{"formula": "interstitial O₂ in a-InGaZnO₄ (cooling rate 3 K/ps)", "case": "average over sites adjacent to voids", "xc": "r2SCAN + transition-state theory", "remark": "a learned potential made the glass; not checked against measurements; it may sooner change its charge at most sites; a lower hop is often missed; one hop doesn't show how mobile it is", "log10 of the hop frequency (s⁻¹) of O₂ over its lowest migration barrier at 100 °C, q = 0": -9.3, "log10 of the hop frequency (s⁻¹) of O₂ over its lowest migration barrier at 250 °C, q = 0": -3.2, "log10 of the hop frequency (s⁻¹) of O₂ over its lowest migration barrier at 400 °C, q = 0": 0.2}
{"formula": "Zr(CH₃)₂* + H* → Zr(CH₃)* + CH₄* step on Al-terminated ZrAl₃(110) with the D0₂₃ structure", "xc": "RPBE//rev-vdW-DF2", "remark": "the saddle is only one stage's, and another may be higher; DFT didn't follow the whole path", "barrier height from the separately adsorbed reactants [eV]": 0.81}
{"formula": "NO(ads) on clean Al(111)", "case": "coverage 0.91 per nm², reacted: split into N (on Al) and O (on Al), 1 N-O bond opened", "xc": "vdW-DF2", "remark": "the same calculation in r2SCAN+rVV10 missed its lab check; other products may be lower", "energy of reactive adsorption from the gas phase, negative for exothermic adsorption [eV]": -7.36}
{"formula": "insertion VCl₄(g) + SiCl₂(g) → V(SiCl₃)Cl₃(g)", "xc": "ωB97M-V on a saddle from the learned potential OrbMol-v2", "remark": "not checked against measurements; DFT didn't confirm this saddle", "TS electronic energy relative to isolated reactants (doublet surface) [kJ/mol]": -9.4}
{"formula": "anatase TiO₂", "case": "Al–Y complex (Al_Ti–Y_Ti), charge -1, spin 1/2, about Cs symmetry, nucleus: O with 3 Ti at 1.92 to 2.00 Å, 2.69 Å from the atom with the most spin, mean of 2 alike", "xc": "PBEsol on HSE06 geometries", "remark": "this charge is never the stable one", "¹⁷O isotropic hyperfine coupling constant [MHz]": -7.28, "¹⁷O anisotropic hfi parameter (A∥ − a)/2 [MHz]": -9.16, "spin density integrated over the atom's Voronoi cell [electrons]": 0.057}
{"formula": "monoclinic HfO₂", "case": "Sc–Sc complex (Sc_Hf–Sc_Hf), charge -1, spin 1/2, about C1 symmetry, nucleus: O with 2 Hf at 2.01 to 2.03 Å and 1 Sc at 2.15 Å, 2.77 Å from the atom with the most spin", "xc": "HSE06", "remark": "this charge is never the stable one", "¹⁷O isotropic hyperfine coupling constant [MHz]": -2.63, "¹⁷O anisotropic hfi parameter (A∥ − a)/2 [MHz]": -3.70, "CQ(¹⁷O) [MHz]": 0.71, "ηQ": 0.66, "spin density integrated over the atom's Voronoi cell [electrons]": 0.019, "PAW-sphere p spin population of the atom [electrons]": 0.018}
{"formula": "α-cristobalite SiO₂(101) at a surface fluorine coverage of 4.9 nm⁻²", "case": "surface F atom (bonded to Si, and to Zr of the adsorbate; 0.5 Å below the adsorbate-free surface's top heavy atom) beside intact adsorbed Zr(NMe2)4, surface coverage 0.61 nm⁻²", "xc": "r2SCAN ΔSCF on r2SCAN+rVV10 geometries", "remark": "its lab check passed, but had no case like this; at best metastable, as a reacted form is lower", "EB(F 1s) (adsorbate-free surface E_vac = 0, calibrated to one experimental line) [eV]": 691.56}
{"formula": "β-Ga2O3", "sg": "C2/m", "case": "F on O's site next to a vacancy of Ga, on the Ga site with 4 O neighbours at a mean 1.84 Å and the O site with 3 Ga neighbours at a mean 1.91 Å, net spin 1 μB at charge -1 and 0 μB at charge -2, in a metastable form at charge -2", "xc": "DD-r2SCAN", "remark": "the host also self-traps holes; such barriers missed their lab check, and real ones can be far lower", "activation barrier for capture of a hole at charge -2, Marcus model [eV]": 0.54}
{"formula": "2H-MoSe₂", "case": "Er at the Mo position", "xc": "DD-RSH-CAM", "r_min(Er–Se), charge state q = -3 [Å]": 2.69, "Δr(Er) from the lattice site, q = -3 [Å]": 0.01}
{"formula": "regular silicon-silicon bond with extra fluorine close to the interface between SiO₂ and Si(001) (model 2)", "case": "at a depth of 1.9 Å in the Si from interface 1", "xc": "HSE06", "remark": "one site in one model; the passivant doesn't stay bonded at the defect; the defect moves or rebonds away from this site; its rebonding leaves an atom further out short of a bond; not checked against measurements", "binding energy with respect to the fluorine interstitial 7.2 Å deep in the silicon (positive when bound) for a Fermi level at the silicon conduction band edge [eV]": 1.21}
{"formula": "the third transition state in the aqueous cleavage of the Si-N bond of Si(CH2SiH3)(OH)2-NHSiH3 (a cluster model of SiCN) by OH⁻ with N(CH3)4⁺", "case": "3 further explicit waters, etchant at 1 mol/L, its parts already together, associative path; at this point: Si-N breaks", "xc": "B3LYP-D4/C-PCM", "internuclear distance of the scissile Si–N bond to the leaving group [Å]": 2.459, "imag. freq. (abs. value) [cm^-1]": 134}
{"formula": "NbN", "sg": "Fm-3m, no. 225", "case": "sheared along [1-10] on the (110) plane with hydrostatic pressure held at 4 GPa, remaining stresses relaxed, stress and strain referenced to the hydrostatically compressed crystal", "xc": "PBEsol", "remark": "in r2SCAN the structure is unstable, or nearly so, even before it's strained", "true (Cauchy) shear stress when sheared by 1.4% [GPa]": 4.40, "true (Cauchy) shear stress when sheared by 3.5% [GPa]": 10.3, "true (Cauchy) shear stress when sheared by 7% [GPa]": 19.0, "true (Cauchy) shear stress when sheared by 10.5% [GPa]": 25.4, "true (Cauchy) shear stress when sheared by 14% [GPa]": 28.7, "true (Cauchy) shear stress when sheared by 17.5% [GPa]": 29.9}
{"formula": "bare θ-TaN(0001), ending in Ta", "case": "C atom (in C5HF6O2; bonded to H and 2 C, and to 2 Ta of the surface) of reacted hexafluoroacetylacetone (enol) (split into C5HF6O2 (on Ta) and H (on Ta)), coverage 1.12 per nm²", "xc": "r2SCAN ΔSCF on r2SCAN+rVV10 geometries", "remark": "its lab check passed, but had no case like this; the surface is metastable, as it has a lower form; other products may be lower", "C 1s core-level binding energy (CLBE, Fermi-level reference, aligned to one measured peak) [eV]": 284.65}
{"formula": "the reaction CH3CH2I* → CH3CHI* + H* on Ru(0001) precovered with 1.3 PhEt per nm²", "case": "1.59 nm² cell, PhEt: ethylbenzene", "xc": "rev-vdW-DF2", "remark": "further bonds break past the saddle", "C-H bond length in the transition state (breaking bond) [Å]": 1.43, "magnitude of the imaginary frequency at the transition state in the rigid-slab approximation [cm^-1]": 885, "q_ads(TS), net Bader charge [e]": -0.14, "zero-point energy correction to the forward activation energy [eV]": -0.17}
{"formula": "B substituting for Si at the Σ5 (310)[001] symmetric tilt grain boundary in diamond-cubic Si", "case": "q = 0, boundary area per solute 0.94 nm²", "xc": "DD-PBE0", "remark": "not checked against measurements; a carrier is delocalized, so it depends on the cell's size; its electronic state is unsure", "energy change on moving the solute from a substitutional site in bulk Si to the most stable segregation site [eV]": -0.11}
{"formula": "wurtzite GaN", "sg": "P6₃mc, no. 186", "case": "Pt at the Ga position, charge -1, spin 1, about C3v symmetry, nucleus: Pt with 4 N at 2.09 to 2.18 Å, part of the defect and with the most spin", "xc": "HSE06", "spin density integrated over the atom's Voronoi cell [electrons]": 1.170, "net s-electron spin within the atom's projector augmented-wave sphere [electrons]": 0.005, "PAW-sphere p spin population of the atom [electrons]": 0.027, "d-projected spin magnetization within the atom's PAW sphere [electrons]": 0.969}
{"formula": "wurtzite AlN", "case": "Ga–vacancy complex (Ga_Al–V_Al), spin-polarized, total moment 2 μB at charge state +1 and 3 μB at charge state 0", "xc": "DD-r2SCAN", "remark": "may be a broken-symmetry spin state; the carrier changes its orbital on the way; such barriers missed their lab check, and real ones can be far lower", "classical barrier for hole capture at charge state 0 (configuration-coordinate diagram) [eV]": 0.38, "activation barrier for capture of a hole at charge 0, Marcus model [eV]": 0.53}
{"formula": "amorphous oxide with a metal composition of In:Ga:Zn = 3:1:2", "case": "Zn atom (bonded to 4 O; to 5 O without the defect; 2.07 Å from the defect) at an O vacancy holding one H (charge -1; as H on metal; the missing O was bonded to 1 In and 3 Zn; nearest metals Zn at 1.7 Å, Zn at 1.9 Å, In at 2.0 Å, Zn at 2.1 Å and Zn at 3.3 Å)", "xc": "LAK on r2SCAN geometries", "remark": "such values missed their lab check; a learned potential made the glass; it may ionize in a larger cell; metals trap two of the electrons, and in HSE06 such forms are almost never as stable as charge +1", "QCC C_Q for Zn-67 [MHz]": -15.9}
{"formula": "reaction Ni(acac)2* → Ni(CH3C(O)CHC(CH2)O)(acac)* + H* on Ni/Si-terminated NiSi(111) precovered with 3.9 I per nm²", "case": "1.54 nm² cell, acac: acetylacetonate", "xc": "r2SCAN+rVV10//rev-vdW-DF2", "remark": "the same calculation in rev-vdW-DF2 missed its lab check on clean surfaces' barriers; it binds differently on the clean surface", "transition-state destabilisation relative to the clean surface, both energies referenced to the gas (positive = less stable) [eV]": 1.60}
{"formula": "zincblende GaSb", "sg": "F-43m, no. 216", "case": "vacancy–H complex (V_Ga–Hᵢ), charge state -2, C_3v symmetry", "xc": "r2SCAN", "H–Sb bond length at the defect (64-site supercell, single k-point) [Å]": 1.712, "total spin magnetic moment [μ_B]": 0}
{"formula": "amorphous gallium zinc oxide with an atomic Ga:Zn ratio of 2:1", "case": "Ga atom (bonded to 5 O; 3.97 Å from the defect) at an O vacancy holding two H (charge 0; as two H on metals; the missing O was bonded to 2 Ga and 1 Zn; nearest metals Ga at 1.7 Å, Ga at 1.9 Å, Zn at 2.0 Å, Zn at 3.0 Å and Ga at 3.1 Å)", "xc": "LAK on r2SCAN geometries", "remark": "such values missed their lab check; a learned potential made the glass", "⁷¹Ga NMR quadrupolar coupling parameter C_Q [MHz]": 15.2}
{"formula": "the aqueous oxidation of the Ge-H bond of GeH2(GeH3)-H (a cluster model of germanium) by H2O2 with F⁻", "case": "3 further explicit waters, etchant at 1 mol/L, its parts already together, one-step oxidation", "xc": "ωB97M-V/C-PCM//B3LYP-D4", "remark": "this method missed its lab check; probably too high, as this functional overestimates saddles with a long O-O bond", "ΔG‡ (separated-reactant reference), Ge-O and H-O formation with Ge-H and O-O rupture and H transfer, 25 °C [kJ/mol]": 177.3}
{"formula": "Mn solute at the CSL-matched Mo(110)‖Ru(0001) interface", "case": "solute on the most compressed Mo site, 1 solute per 1.05 nm², 15:16 surface-cell match, 24.7° rotation, Ru strained 3% and 0.9%", "xc": "r2SCAN", "remark": "not checked against measurements; an idealized interface, with no sites tried inside the Ru", "segregation energy from substitutional solution in bulk molybdenum (negative when the solute is bound) [eV]": -0.14}
{"formula": "reaction Co(acac)2(g) + 6 HCOOH(g) → Co(s) + 16 CO(g) + 13 H2(g)", "case": "acac: acetylacetonate", "xc": "optB88-vdW//rev-vdW-DF2", "remark": "this method missed its lab check, putting depositions too far uphill", "electronic energy of reaction [eV]": 19.71, "ΔG_rxn (200 °C, each gas at 1 bar) [eV]": 1.52, "ΔG_rxn (300 °C, each gas at 1 bar) [eV]": -1.54, "ΔG_rxn (400 °C, each gas at 1 bar) [eV]": -4.61}
{"formula": "the aqueous cleavage of the In-O bond of In(OH)2(H2O)-OSn(OH)3 (a cluster model of an oxide of In, Ga, Zn or Sn, such as IGZO or ITO) by HF2⁻", "case": "3 further explicit waters, etchant at 1 mol/L, an alternative to the lowest path found, a path on which the metal first binds the new group", "xc": "ωB97M-V/C-PCM//B3LYP-D4", "remark": "this method missed its lab check; the metal has fewer neighbors than in many solids, so may react far more easily than its film; the metal may hold too few waters; ωB97M-V's barriers on metals are below measured ones; forms with a further bridge, which can be much lower, were left out", "ΔG‡(25 °C, largest rise from reactants or any earlier minimum) [kJ/mol]": 63.6}
{"formula": "Ge", "sg": "P6₃/mmc, no. 194", "case": "hexagonal-diamond structure, in tension along [10-10], other stresses relaxed", "xc": "r2SCAN", "σ_true (tension, ε = 1%) [GPa]": 1.40, "σ_true (tension, ε = 2.5%) [GPa]": 3.41, "σ_true (tension, ε = 5%) [GPa]": 6.32, "σ_true (tension, ε = 7.5%) [GPa]": 8.93, "σ_true (tension, ε = 10%) [GPa]": 11.0, "σ_true (tension, ε = 12.5%) [GPa]": 12.5}
{"formula": "bare Ir(111) surface", "case": "C atom (bonded to O and 2 C; one of 3 alike) of intact adsorbed Ir(acac)3, surface coverage 0.63 nm⁻²", "xc": "PBEsol ΔSCF on r2SCAN+rVV10 geometries", "remark": "its lab check passed, but had no case like this; a charge-transfer final state, so the main line may lie higher", "C 1s core-level binding energy (CLBE, Fermi-level reference, aligned to one measured peak) [eV]": 286.10}
{"formula": "4H-SiC", "sg": "P6₃mc, no. 186", "case": "S–N complex (S_C–Nᵢ), 4H polytype, charge -1, Cs symmetry, local vibrational mode: the only one", "xc": "PBEsol at r2SCAN's lattice", "harmonic vibrational frequency [cm^-1]": 1005}
{"formula": "gas-phase conversion of YCl₃ to Y(CH₃O)Cl₂ via protonolysis by CH₃OH with release of HCl", "xc": "collision-limit rate theory on r2SCAN-D4//ωB97X-D3(BJ)", "remark": "the same calculation in ωB97M-V missed its lab check on rates; no saddle was found, and the real rate may be far lower; the pair may be trapped as a complex", "log10 of the upper-bound bimolecular rate constant in cm³/(molecule·s) at 100 °C (high-pressure limit)": -13.6, "log10 of the upper-bound bimolecular rate constant in cm³/(molecule·s) at 200 °C (high-pressure limit)": -12.7, "log10 of the upper-bound bimolecular rate constant in cm³/(molecule·s) at 300 °C (high-pressure limit)": -12.1, "log10 of the upper-bound bimolecular rate constant in cm³/(molecule·s) at 400 °C (high-pressure limit)": -11.7}
{"formula": "Ti_Sc at the Al₃Sc(111)/α-quartz SiO₂(0001) coincidence interface with O-terminated SiO₂", "case": "one impurity atom per 0.87 nm², near-coincidence match of 3:4 surface cells, in-plane rotation 30°, misfit accommodated by straining SiO₂ 1.7% and 1.7%", "xc": "r2SCAN", "remark": "not checked against measurements; an idealized interface, with no sites tried inside the SiO2; the partner has distorted; a lower structure may exist", "solute segregation energy to the energetically preferred site from a substitutional site in bulk Al₃Sc (negative if bound) [eV]": -0.20}
{"formula": "B in bcc W (at the Σ13 (510)[001] STGB)", "case": "interstitial solute, areal density 1.3 nm⁻²", "xc": "LAK + Landauer transport", "remark": "the same calculation in r2SCAN missed its lab check on pure metals' clean boundaries; may not be converged", "excess specific resistance relative to the clean boundary [fΩ m²]": -0.066, "RA product [fΩ m²]": 0.791, "mean electron reflectivity [%]": 38.1, "areal Landauer conductance [×10¹⁵ S/m²]": 0.4813}
{"formula": "wurtzite BeO", "sg": "P63mc", "case": "interstitial H, net spin 0 μB at charge +1 and 1 μB at charge 0, in a metastable form at charge +1", "xc": "r2SCAN", "remark": "one charge is never the lowest (negative U); other motions may carry the capture; one vibration describes it poorly; from an extrapolated curve; such barriers missed their lab check, and real ones can be far lower", "activation barrier for capture of a hole at charge 0, Marcus model [eV]": 0.05}